We ran HISS on a normal Hf-O bond at the orthorhombic HfO2(100)/amorphous SiO2 interface (0.6 Å into the orthorhombic HfO2 from interface 1, total charge 0, reaction: Hf-O + HF → Hf-F + H-O) (remark: one path at one site in one model; not checked against measurements) and found that its forward barrier is 0.31 eV, its reverse barrier is 0.60 eV and its reaction energy (final less initial state) is -0.29 eV.
When a Ge DB backed by three Ge atoms near the Ge(110)/GeO2 interface (0.8 Å into the Ge from interface 2, total charge 0, reaction: Ge• + H2 → Ge-H + H) is calculated with HSE06 (remark: one path at one site in one model; the released atom ends up bonded, not free; not checked against measurements), the forward barrier is 1.30 eV, the reverse barrier is 0.89 eV and the reaction energy (final less initial state) is 0.41 eV.
We ran HISS on a regular N atom near the interface of nitrided SiO2 on the polar faces of 4H-SiC (1.0 Å into the 4H-SiC from interface 2, the C face, (000-1), of 4H-SiC against nitrided SiO2, total charge +1, reaction: H in a bond of the channel → H on the interface's N) (remark: one path at one site in one model; the reactants have a lower arrangement; not checked against measurements) and found that its forward barrier is 0.51 eV and its reaction energy (final less initial state) is -0.45 eV.
When a dangling bond of N3≡Ga• type near the SiO2 interface with both polar faces of GaN (0.7 Å into the GaN from interface 1, the Ga face, (0001), of GaN against SiO2, total charge 0, reaction: Ga• + HCl → Ga-Cl + H) is calculated with HISS (remark: one path at one site in one model; the released atom ends up bonded, not free; an end point may not be fully relaxed; more than one step, with one saddle converged; the path dips below its start; not checked against measurements), the forward barrier is 0.92 eV.